Relaxed structures from a DFT study of these cases:
- C on O's site with added H near the interface of amorphous Al2O3 on amorphous InGa3Zn2O8
- C on O's site near the interface of amorphous Al2O3 on amorphous InGa3Zn2O8

They can include metastable forms and reference structures, such as a clean host or a free molecule. Learned potentials proposed many of the starting structures, and made any amorphous part.

A periodic cell (Al52CGa30In10O157Zn20, charge +1, net moment 1 μB), relaxed in r2SCAN:
270
Lattice="11 0 0 0 11 0 0 0 25.3497" pbc="T T T"
O 7.87 9.346 0.213
Ga 8.347 3.922 0.289
O 0.315 9.889 0.296
In 2.551 3.852 0.398
Zn 7.522 0.279 0.637
O 5.598 7.143 0.638
Zn 3.653 0.635 0.69
Ga 5.551 5.199 0.949
Ga 9.596 9.079 0.928
Ga 3.447 7.297 1.018
O 8.956 5.482 1.131
O 5.85 3.167 1.179
O 3.692 5.422 1.154
O 1.529 7.705 1.214
In 0 6.18 1.263
O 9.003 2.824 1.621
O 3.037 2.261 1.672
Zn 10.95 2.867 1.685
O 3.307 10.074 1.744
O 0.386 0.991 1.762
Zn 1.457 9.668 1.924
O 6.269 0.335 2.149
O 8.992 10.541 2.123
O 0.777 4.461 2.331
O 9.866 7.783 2.329
Ga 6.039 2.076 2.612
O 6.005 5.491 2.789
Zn 8.309 6.382 2.772
O 3.95 7.776 2.782
Ga 10.297 0.371 3.14
O 7.25 7.978 3.068
Zn 8.712 3.619 3.321
Ga 5.63 7.261 3.366
In 7.288 9.997 3.434
Ga 2.819 1.995 3.454
Ga 3.857 9.856 3.47
O 0.375 9.822 3.608
O 4.648 2.529 3.861
Zn 4.761 4.564 3.898
O 0.943 6.714 3.876
O 7.269 2.415 3.95
Ga 10.697 8.063 3.968
O 2.855 0.332 4.143
Ga 1.258 4.808 4.079
O 9.987 1.836 4.279
O 8.71 5.214 4.308
Zn 2.788 7.127 4.318
O 5.432 9.75 4.398
O 1.747 2.942 4.567
O 3.103 5.206 4.686
O 8.619 10.652 4.939
O 2.965 8.898 5.035
Zn 1.601 10.319 5.147
Ga 8.29 1.488 5.229
O 5.187 7.204 5.19
Ga 5.473 2.441 5.569
O 5.891 4.255 5.625
O 9.991 7.967 5.63
Zn 10.687 2.899 5.849
O 0.499 4.692 5.818
Ga 4.636 8.837 5.985
O 6.637 1.151 6.16
In 7.793 4.979 6.216
Zn 4.791 5.838 6.427
O 8.742 2.852 6.5
In 2.42 3.857 6.528
Zn 10.705 6.305 6.602
O 4.024 2.434 6.735
In 9.055 9.526 6.687
O 0.522 10.264 6.695
O 4.506 10.435 6.991
O 7.024 9.136 7.226
O 0.921 2.464 7.434
Ga 6.278 10.802 7.42
O 9.149 5.723 7.521
O 1.294 7.028 7.481
Zn 1.439 0.588 7.743
O 6.282 5.997 7.698
O 3.619 5.076 7.759
O 4.176 8.031 7.796
Ga 0.794 8.717 7.786
O 8.772 0.231 8.083
O 10.03 8.775 8.444
Ga 4.381 1.912 8.454
In 7.988 2.218 8.469
O 6.07 1.17 8.725
Zn 2.85 6.692 8.688
Ga 3.799 9.777 8.659
In 6.119 7.81 8.814
O 3.081 0.718 8.869
O 1.974 9.485 8.924
Ga 5.402 4.814 8.975
O 7.077 3.975 9.127
Ga 0.323 2.755 9.2
Zn 8.711 5.114 9.289
O 9.599 3.214 9.542
O 5.426 9.708 9.627
O 0.199 0.885 9.665
O 4.441 3.275 9.687
O 1.577 3.968 9.807
Ga 9.541 10.958 9.775
Ga 9.401 7.904 9.93
O 4.813 6.274 10.015
O 7.668 7.349 10.125
Zn 1.826 0.033 10.339
O 9.975 6.238 10.402
Zn 6.246 0.247 10.552
O 8.171 0.99 10.597
O 2.111 6.884 10.635
Ga 3.011 3.326 10.836
O 9.848 9.492 10.932
In 0.688 5.432 11.158
O 2.915 9.84 11.325
O 2.407 1.718 11.5
In 9.085 2.614 11.682
Ga 4.293 6.204 11.784
Zn 7.703 6.347 11.893
Ga 2.168 8.298 11.858
O 10.98 3.569 11.985
O 5.351 0.911 12.161
O 8.11 4.404 12.239
O 3.445 4.531 12.169
Zn 3.619 0.194 12.505
O 5.903 6.135 12.674
O 10.302 1.129 12.82
Ga 1.082 1.592 12.825
Ga 9.924 9.187 12.774
O 3.515 7.531 12.892
O 8.377 8.104 12.889
O 0.626 8.363 12.996
O 0.589 5.735 13.308
O 1.965 0.119 13.556
Ga 6.36 1.194 13.642
O 8.003 2.073 13.689
Al 0.159 4.099 13.686
Zn 4.29 3.947 13.811
Al 7.973 4.088 13.984
O 1.378 2.891 14.064
Ga 7.328 8.778 14.228
Al 0.638 7.136 14.343
O 6.77 10.484 14.295
Al 5.991 6.046 14.433
O 9.681 10.062 14.367
Ga 9.526 1.005 14.6
O 9.664 3.99 14.564
O 7.794 5.895 14.604
Al 3.713 7.594 14.696
C 6.082 3.877 14.756
O 4.239 5.84 14.931
O 5.808 7.802 14.917
O 3.37 9.341 15.148
Al 2.063 10.588 15.201
O 5.449 1.306 15.313
O 2.098 6.894 15.264
O 10.291 7.482 15.423
O 3.248 3.513 15.637
O 10.669 1.95 15.911
Al 1.533 2.581 15.869
Al 2.646 5.235 15.856
Al 8.727 6.683 15.89
O 8.111 8.433 15.993
Al 9.937 9.216 15.993
O 0.681 9.83 16.041
Al 6.606 0.135 16.075
O 8.432 0.358 16.088
O 2.485 1.066 16.08
O 0.883 4.357 16.101
O 5.905 3.838 16.198
Al 4.581 2.534 16.258
Al 10.043 3.725 16.349
O 8.306 3.074 16.706
O 5.729 9.797 16.726
Al 6.268 8.05 16.846
Al 4.056 9.428 16.793
O 9.171 5.298 16.89
O 6.905 6.349 17.076
O 4.278 7.718 17.123
Al 7.412 4.564 17.159
Al 8.377 1.51 17.416
O 2.743 5.389 17.608
O 2.894 10.247 17.696
O 6.728 1.058 17.756
O 1.631 2.587 17.849
Al 1.147 9.668 17.776
O 4.303 1.953 17.907
Al 2.68 1.047 18.101
O 10.234 9.188 18.067
O 10.397 3.521 18.202
Al 2.989 7.039 18.177
O 1.489 7.995 18.198
Al 1.321 4.401 18.253
O 6.83 8.397 18.523
O 0.873 0.248 18.558
Al 0.03 1.902 18.633
O 0.256 5.768 18.598
O 9.45 1 18.656
Al 9.585 5.078 18.895
Al 7.354 6.738 18.926
Al 5.639 1.634 19.02
O 7.597 4.766 18.952
O 9.097 6.881 19.049
Al 10.849 7.453 18.966
Al 9.589 10.36 19.352
O 4.649 9.237 19.661
Al 6.394 9.672 19.718
O 3.536 6.751 19.808
O 2.966 0.8 19.923
O 1.969 4.225 20.043
O 6.055 6.364 20.11
O 6.253 2.855 20.159
O 8.09 10.075 20.169
O 5.877 0.415 20.273
O 0.493 1.917 20.331
Al 1.18 0.185 20.46
Al 6.272 4.633 20.53
O 9.854 4.737 20.635
Al 4.916 7.708 20.648
O 2.052 9.557 20.579
O 0.226 7.45 20.707
Al 3.672 10.325 20.661
Al 3.029 5.42 20.814
O 10.557 10.376 20.786
Al 1.421 3.019 21.243
O 4.482 4.518 21.333
O 6.393 8.677 21.336
Al 6.755 1.643 21.523
Al 0.123 5.784 21.52
Al 1.768 8.072 21.568
O 1.888 6.191 21.927
O 3.67 8.177 21.917
Al 7.782 9.604 21.871
O 8.421 2.339 21.975
O 7.319 4.849 22.022
Al 8.998 4.186 22.088
O 1.171 0.354 22.282
O 2.768 2.48 22.315
O 0.455 3.952 22.372
O 4.027 10.909 22.406
O 7.051 0.079 22.642
Al 4.264 3.355 22.649
Al 10.77 10.196 22.578
O 9.217 9.065 22.741
O 5.739 2.401 22.806
O 9.886 5.948 22.83
Al 2.622 0.823 23.036
O 0.894 8.784 23.065
O 5.121 6.369 23.288
Al 6.692 5.747 23.417
Al 9.37 7.455 23.547
Al 4.284 7.853 23.505
Al 5.458 10.765 23.468
Al 8.865 1.768 23.6
O 10.129 0.552 23.917
O 9.367 3.592 23.967
O 7.674 7.119 23.98
Al 0.14 3.991 24.069
O 5.502 9.09 24.053
O 4.179 3.478 24.416
O 2.224 0.543 24.701
Al 5.801 2.542 24.734
O 2.973 7.978 24.66
O 7.607 1.891 24.849
O 6.741 4.586 24.81
Al 1.143 8.374 24.806
O 5.207 0.809 24.873
O 1.002 5.185 25
O 10.35 7.693 25.009
Al 6.673 8.172 25.037
O 0.648 2.619 25.089
Al 0.522 0.746 25.247

A periodic cell (Al52CGa30In10O157Zn20, charge +1, net moment 1 μB), relaxed in r2SCAN:
270
Lattice="11 0 0 0 11 0 0 0 25.3497" pbc="T T T"
O 7.874 9.349 0.208
Ga 8.35 3.933 0.297
O 0.31 9.894 0.298
In 2.55 3.858 0.409
Zn 7.536 0.282 0.643
O 5.6 7.154 0.643
Zn 3.648 0.632 0.687
Ga 5.55 5.205 0.946
Ga 9.596 9.08 0.927
Ga 3.45 7.308 1.015
O 8.967 5.488 1.135
O 5.852 3.167 1.18
O 3.693 5.432 1.151
O 1.531 7.713 1.207
In 0.009 6.186 1.259
O 9.001 2.826 1.622
O 3.037 2.257 1.668
Zn 10.947 2.866 1.691
O 3.307 10.068 1.737
O 0.384 0.991 1.767
Zn 1.455 9.673 1.925
O 6.27 0.332 2.145
O 8.992 10.543 2.122
O 0.794 4.459 2.318
O 9.87 7.785 2.325
Ga 6.04 2.072 2.611
O 6.007 5.491 2.786
Zn 8.315 6.38 2.779
O 3.951 7.778 2.782
Ga 10.294 0.37 3.147
O 7.256 7.977 3.07
Zn 8.711 3.611 3.33
Ga 5.633 7.261 3.362
In 7.289 9.997 3.435
Ga 2.822 1.992 3.451
Ga 3.858 9.848 3.463
O 0.375 9.822 3.609
O 4.649 2.526 3.858
Zn 4.769 4.562 3.9
O 0.946 6.711 3.861
O 7.267 2.407 3.953
Ga 10.7 8.061 3.965
O 2.857 0.326 4.134
Ga 1.263 4.805 4.072
O 9.983 1.841 4.28
O 8.707 5.208 4.313
Zn 2.789 7.124 4.319
O 5.433 9.744 4.391
O 1.748 2.939 4.56
O 3.105 5.203 4.681
O 8.629 10.65 4.935
O 2.967 8.894 5.034
Zn 1.606 10.317 5.145
Ga 8.288 1.483 5.237
O 5.188 7.199 5.186
Ga 5.474 2.433 5.567
O 5.89 4.248 5.625
O 9.993 7.961 5.625
O 0.499 4.691 5.808
Zn 10.679 2.905 5.851
Ga 4.641 8.834 5.981
O 6.633 1.138 6.155
In 7.789 4.974 6.223
Zn 4.788 5.837 6.426
O 8.739 2.844 6.51
In 2.42 3.856 6.519
Zn 10.705 6.3 6.603
O 4.02 2.428 6.727
In 9.055 9.519 6.686
O 0.522 10.261 6.69
O 4.511 10.43 6.986
O 7.024 9.127 7.216
O 0.92 2.466 7.428
Ga 6.281 10.796 7.428
O 9.154 5.711 7.523
O 1.302 7.022 7.467
Zn 1.435 0.589 7.732
O 6.282 5.992 7.693
O 3.616 5.071 7.756
O 4.179 8.024 7.792
Ga 0.797 8.71 7.775
O 8.76 0.221 8.088
Ga 4.376 1.908 8.446
O 10.035 8.757 8.432
In 7.989 2.218 8.487
O 6.067 1.174 8.722
Zn 2.844 6.684 8.692
Ga 3.801 9.77 8.652
In 6.122 7.806 8.808
O 3.078 0.709 8.853
O 1.976 9.469 8.918
Ga 5.401 4.81 8.973
O 7.079 3.979 9.127
Ga 0.325 2.753 9.193
Zn 8.714 5.118 9.298
O 9.607 3.22 9.558
O 5.436 9.712 9.612
O 0.195 0.881 9.655
O 4.436 3.272 9.678
O 1.565 3.965 9.819
Ga 9.533 10.965 9.781
Ga 9.411 7.898 9.927
O 4.812 6.272 10.009
O 7.675 7.341 10.113
Zn 1.823 0.019 10.323
O 9.985 6.235 10.408
Zn 6.243 0.255 10.549
O 8.169 1.008 10.595
O 2.115 6.861 10.647
Ga 3.007 3.32 10.831
O 9.843 9.493 10.923
In 0.678 5.408 11.197
O 2.92 9.829 11.306
O 2.404 1.702 11.47
In 9.108 2.63 11.697
Ga 4.274 6.206 11.774
Ga 2.161 8.294 11.849
Zn 7.691 6.353 11.883
O 0.001 3.559 12.065
O 5.342 0.908 12.157
O 8.095 4.41 12.219
O 3.444 4.525 12.163
Zn 3.604 0.193 12.491
O 5.89 6.143 12.663
O 10.289 1.098 12.801
Ga 1.062 1.593 12.783
Ga 9.918 9.2 12.768
O 3.509 7.536 12.889
O 8.37 8.112 12.882
O 0.617 8.371 12.988
O 0.602 5.743 13.32
O 1.947 0.107 13.529
Ga 6.355 1.191 13.633
O 7.995 2.07 13.679
Zn 4.279 3.942 13.806
Al 0.228 4.111 13.813
O 1.441 2.836 14.035
Al 7.964 4.098 13.963
Ga 7.321 8.779 14.221
Al 0.638 7.152 14.34
O 6.758 10.482 14.293
Al 5.978 6.049 14.42
O 9.67 10.065 14.368
O 9.64 3.974 14.547
Ga 9.518 1.009 14.588
O 7.783 5.901 14.598
C 6.077 3.883 14.743
Al 3.709 7.602 14.691
O 4.223 5.841 14.918
O 5.799 7.802 14.915
O 3.37 9.351 15.142
Al 2.057 10.59 15.175
O 5.453 1.316 15.312
O 2.095 6.922 15.27
O 10.287 7.49 15.419
O 3.249 3.519 15.644
Al 1.549 2.578 15.838
Al 2.618 5.241 15.826
O 10.672 1.956 15.898
O 0.848 4.375 15.87
Al 8.724 6.689 15.877
O 8.103 8.436 15.988
Al 9.933 9.222 15.989
O 0.68 9.832 16.029
Al 6.598 0.134 16.07
O 8.421 0.368 16.082
O 2.477 1.056 16.078
O 5.913 3.854 16.19
Al 4.596 2.555 16.251
Al 10.03 3.729 16.325
O 8.307 3.08 16.725
O 5.723 9.797 16.724
Al 6.266 8.052 16.841
Al 4.049 9.428 16.788
O 9.173 5.307 16.88
O 6.903 6.354 17.08
O 4.267 7.715 17.117
Al 7.414 4.574 17.157
Al 8.363 1.51 17.415
O 2.686 5.382 17.584
O 2.899 10.25 17.703
O 6.721 1.049 17.764
O 1.636 2.628 17.811
Al 1.15 9.682 17.763
O 4.304 1.97 17.896
Al 2.682 1.059 18.073
O 10.232 9.207 18.061
O 10.431 3.55 18.173
Al 2.971 7.033 18.159
O 1.482 8.008 18.195
Al 1.338 4.399 18.35
O 0.882 0.271 18.533
O 6.831 8.403 18.518
O 9.453 1.018 18.646
Al 0.033 1.914 18.6
O 0.266 5.778 18.615
Al 9.588 5.091 18.884
Al 7.355 6.745 18.922
Al 5.628 1.641 19.02
O 7.606 4.775 18.951
O 9.101 6.893 19.038
Al 10.849 7.47 18.963
Al 9.584 10.377 19.345
O 4.645 9.24 19.652
Al 6.39 9.679 19.708
O 3.532 6.739 19.787
O 2.966 0.832 19.902
O 1.989 4.221 20.076
O 6.054 6.366 20.104
O 6.254 2.858 20.157
O 8.082 10.104 20.163
O 5.841 0.416 20.274
O 0.499 1.94 20.298
Al 1.186 0.205 20.443
Al 6.277 4.638 20.534
O 9.859 4.746 20.625
Al 4.911 7.713 20.629
O 2.071 9.585 20.584
Al 3.693 10.367 20.635
O 0.227 7.475 20.705
Al 3.038 5.437 20.838
O 10.564 10.391 20.77
Al 1.415 3.009 21.264
O 4.489 4.528 21.345
O 6.394 8.681 21.321
Al 6.753 1.651 21.528
Al 0.115 5.806 21.514
Al 1.773 8.095 21.565
O 1.875 6.2 21.927
O 3.671 8.148 21.909
Al 7.777 9.613 21.863
O 8.423 2.344 21.976
O 7.327 4.854 22.022
Al 9.011 4.194 22.087
O 1.163 0.394 22.264
O 2.771 2.489 22.328
O 0.432 3.944 22.373
O 4.022 10.912 22.399
O 7.041 0.085 22.632
Al 10.77 10.218 22.567
Al 4.267 3.366 22.661
O 9.218 9.078 22.727
O 5.74 2.411 22.809
O 9.878 5.962 22.817
Al 2.62 0.825 23.035
O 0.901 8.813 23.06
O 5.123 6.36 23.309
Al 6.699 5.748 23.42
Al 9.367 7.468 23.54
Al 4.286 7.846 23.501
Al 5.452 10.766 23.463
Al 8.866 1.778 23.604
O 10.129 0.559 23.913
O 9.364 3.6 23.974
O 7.674 7.127 23.976
O 5.503 9.089 24.043
Al 0.14 3.985 24.076
O 4.182 3.484 24.426
O 2.216 0.534 24.696
Al 5.801 2.539 24.741
O 2.974 7.984 24.652
O 7.605 1.886 24.848
O 6.748 4.595 24.818
Al 1.144 8.387 24.8
O 5.197 0.81 24.866
O 1.004 5.185 24.994
O 10.355 7.699 24.997
Al 6.672 8.177 25.036
O 0.648 2.616 25.094
Al 0.519 0.747 25.252

A periodic cell (Al52CGa30In10O157Zn20), relaxed in r2SCAN:
270
Lattice="11 0 0 0 11 0 0 0 25.3497" pbc="T T T"
Ga 8.346 3.909 0.238
O 7.852 9.364 0.226
O 0.268 9.891 0.287
In 2.496 3.892 0.436
Zn 7.548 0.315 0.721
Zn 3.585 0.669 0.685
O 5.593 7.186 0.738
Ga 9.57 9.078 0.931
Ga 5.524 5.226 0.962
Ga 3.42 7.333 1.005
O 5.775 3.179 1.212
O 3.667 5.46 1.156
O 8.928 5.466 1.164
In 10.964 6.18 1.246
O 1.496 7.714 1.192
O 8.953 2.822 1.619
O 2.973 2.282 1.681
Zn 10.902 2.859 1.7
O 3.277 10.094 1.73
O 0.335 0.978 1.764
Zn 1.427 9.692 1.904
O 8.969 10.542 2.141
O 6.261 0.342 2.189
O 0.766 4.456 2.326
O 9.855 7.787 2.331
Ga 6.028 2.086 2.627
O 5.992 5.502 2.801
Zn 8.288 6.398 2.782
O 3.91 7.813 2.783
O 7.242 7.993 3.113
Ga 10.272 0.367 3.169
Zn 8.675 3.667 3.292
Ga 5.603 7.282 3.326
Ga 2.813 2.008 3.465
Ga 3.836 9.856 3.454
In 7.276 10.008 3.485
O 0.37 9.825 3.606
O 4.639 2.535 3.875
Zn 4.769 4.568 3.914
O 0.951 6.718 3.874
O 7.264 2.438 3.96
Ga 10.704 8.064 3.963
O 2.848 0.339 4.131
Ga 1.259 4.812 4.076
O 10.002 1.86 4.28
O 8.71 5.234 4.316
Zn 2.793 7.135 4.347
O 5.404 9.774 4.402
O 1.744 2.947 4.583
O 3.102 5.205 4.679
O 8.666 10.678 4.929
O 2.945 8.916 5.053
Zn 1.59 10.344 5.139
Ga 8.313 1.519 5.229
O 5.137 7.23 5.161
Ga 5.5 2.448 5.57
O 5.908 4.263 5.627
O 10.031 7.995 5.639
O 0.524 4.708 5.827
Zn 10.713 2.911 5.861
Ga 4.618 8.868 5.986
O 6.662 1.146 6.141
In 7.816 4.99 6.234
Zn 4.81 5.862 6.408
O 8.769 2.867 6.508
In 2.448 3.871 6.53
Zn 10.762 6.338 6.605
O 4.055 2.445 6.741
In 9.133 9.57 6.701
O 0.56 10.295 6.711
O 4.548 10.46 7.008
O 7.096 9.171 7.215
O 0.967 2.472 7.443
Ga 6.323 10.819 7.433
O 9.209 5.737 7.501
O 1.36 7.059 7.477
O 6.317 6.033 7.647
O 3.65 5.1 7.748
Zn 1.504 0.595 7.78
O 4.224 8.066 7.806
Ga 0.873 8.747 7.795
O 8.867 0.257 8.076
Ga 4.451 1.938 8.457
In 8.053 2.226 8.496
O 10.124 8.828 8.473
O 6.134 1.194 8.727
Zn 2.905 6.715 8.72
Ga 3.873 9.807 8.694
In 6.19 7.843 8.78
O 3.156 0.753 8.896
Ga 5.453 4.848 8.937
O 2.038 9.542 8.928
O 7.135 4.015 9.058
Ga 0.384 2.76 9.212
Zn 8.794 5.133 9.264
O 9.665 3.236 9.548
O 5.52 9.749 9.632
O 0.277 0.89 9.696
O 4.509 3.317 9.67
O 1.62 3.982 9.831
Ga 9.616 10.948 9.778
Ga 9.511 7.92 9.943
O 4.852 6.312 9.964
O 7.787 7.325 9.978
Zn 1.938 0.064 10.383
O 10.055 6.238 10.42
Zn 6.314 0.296 10.62
O 8.239 1.016 10.553
O 2.127 6.955 10.639
Ga 3.088 3.366 10.826
O 9.844 9.5 10.974
In 0.764 5.426 11.212
O 3.057 9.841 11.332
O 2.478 1.762 11.507
In 9.187 2.57 11.691
Zn 7.887 6.286 11.719
Ga 4.43 6.374 11.767
Ga 2.234 8.334 11.904
O 5.386 1.131 12.123
O 0 3.578 12.073
O 8.129 4.4 12.121
O 3.515 4.688 12.06
O 6.104 6.828 12.419
Zn 3.755 0.212 12.538
O 10.358 1.03 12.79
Ga 1.118 1.538 12.792
Ga 9.886 9.152 12.833
O 8.546 7.869 12.876
O 3.513 7.489 12.99
O 0.665 8.382 12.996
O 0.679 5.692 13.325
O 2.04 0.076 13.508
Ga 6.208 1.98 13.531
Ga 6.793 8.224 13.473
O 8.098 2.045 13.598
O 6.612 10.002 13.722
Al 0.211 4.084 13.835
Zn 4.089 4.138 13.787
Al 7.985 4.162 13.857
O 1.413 2.803 14.038
C 6.013 3.858 14.208
Al 0.735 7.129 14.29
O 9.716 10.035 14.438
Ga 9.47 0.948 14.562
O 9.612 3.973 14.586
O 7.733 5.779 14.681
Al 3.754 7.524 14.841
O 5.785 7.587 14.997
O 5.476 1.213 15.124
O 4.156 5.749 15.083
O 3.411 9.323 15.113
Al 2.067 10.509 15.149
Al 5.961 5.736 15.205
O 2.091 6.878 15.323
Al 6.532 10.765 15.277
O 10.388 7.374 15.365
O 3.261 3.453 15.582
Al 1.537 2.536 15.826
Al 8.865 6.573 15.772
O 8.094 0.363 15.905
O 10.611 1.893 15.89
O 0.839 4.312 15.891
Al 2.55 5.181 15.885
O 2.412 0.992 16.049
O 5.972 3.901 15.98
Al 9.966 9.064 15.98
O 0.716 9.736 16.045
Al 4.715 2.551 16.08
O 8.27 8.234 16.135
Al 9.918 3.57 16.375
O 5.802 9.75 16.492
Al 6.54 8.095 16.692
Al 4.125 9.392 16.749
O 8.178 2.883 16.939
O 9.084 5.19 16.893
O 6.664 6.205 17.033
O 4.149 7.684 17.04
Al 7.389 4.457 17.225
Al 8.039 1.216 17.457
O 2.652 5.327 17.633
O 4.42 2.002 17.686
O 2.975 10.229 17.666
O 1.637 2.579 17.785
Al 1.222 9.646 17.768
Al 2.778 1.056 17.941
O 10.264 9.135 18.085
O 10.415 3.479 18.196
Al 2.959 7.002 18.15
O 1.485 7.978 18.228
O 6.616 0.588 18.311
Al 1.284 4.35 18.355
O 6.84 8.42 18.428
O 9.438 0.829 18.481
Al 0.009 1.811 18.53
O 0.985 0.227 18.588
O 0.205 5.74 18.594
Al 9.542 5.053 18.923
Al 7.302 6.751 18.899
Al 10.826 7.446 18.934
O 7.559 4.772 18.991
O 9.057 6.857 19.03
Al 5.249 1.547 19.218
Al 6.454 10.004 19.319
Al 9.536 10.255 19.332
O 3.503 0.953 19.674
O 4.8 9.343 19.653
O 3.536 6.801 19.788
O 6.068 2.894 20.144
O 1.957 4.243 20.081
O 6.027 6.401 20.086
O 8.029 10.004 20.174
O 0.548 1.903 20.251
Al 1.058 0.157 20.483
Al 6.208 4.674 20.534
O 5.809 0.442 20.618
Al 4.985 7.813 20.636
O 2.187 9.756 20.593
O 9.834 4.714 20.657
O 0.248 7.52 20.66
Al 3.876 10.48 20.678
Al 3.011 5.494 20.828
O 10.503 10.339 20.772
Al 1.369 3.034 21.258
O 4.435 4.584 21.392
Al 6.655 1.79 21.5
Al 0.093 5.848 21.513
Al 1.802 8.157 21.529
O 6.325 8.544 21.623
O 1.852 6.251 21.917
O 3.663 8.191 21.888
Al 7.675 9.551 21.865
O 8.335 2.335 21.985
O 7.258 4.867 22.031
Al 8.953 4.208 22.148
O 1.077 0.402 22.28
O 2.745 2.448 22.269
O 0.443 3.97 22.393
O 3.993 10.932 22.488
Al 10.693 10.175 22.594
Al 4.197 3.381 22.675
O 9.164 9.055 22.711
O 7.179 0.093 22.833
O 9.839 6.043 22.755
O 5.692 2.447 22.851
O 0.887 8.828 23.036
Al 2.552 0.816 23.052
Al 6.638 5.759 23.445
O 5.06 6.375 23.44
Al 8.516 1.345 23.472
Al 4.277 7.902 23.486
Al 5.45 10.798 23.534
Al 9.302 7.475 23.551
O 10.016 0.465 23.887
O 9.3 3.782 23.957
Al 0.068 3.965 24.08
O 7.637 7.103 24.052
O 5.445 9.137 24.15
O 4.088 3.478 24.436
O 2.946 8.014 24.64
O 2.14 0.549 24.708
Al 5.748 2.59 24.778
O 6.675 4.573 24.832
Al 1.116 8.386 24.783
O 5.161 0.858 24.911
O 7.571 1.902 24.872
O 0.956 5.165 24.999
O 10.325 7.7 24.989
O 0.539 2.593 25.092
Al 6.637 8.19 25.077
Al 0.43 0.747 25.243
